| Compound | Space group | Functional | Bulk modulus K [GPa] |
|---|---|---|---|
| tetragonal Ag2ScSn | P4/mmm | SOGGA | 97 |
| SnPt4S3Se7 | P3m1 | rVV10 | 50 |